W2C in P-31m, Mg_{W}, 1 out of 18; HSE06; substitution energy: 0.1 eV
V5Se4 in I4/m; HSE06; density of states within about 0.4 eV of the Fermi level: 0.476 states/eV per atom
Ti6Ni7Al16 in Fm-3m, neutral Ni-on-Al antisite (12-fold site), 29-atom cell; r²SCAN; density of states within about 0.4 eV of the Fermi level: 0.430 states/eV per atom
BaSe2O5 in C2/c, sheet, 1 layer; rVV10; ionization potential: 6.5 eV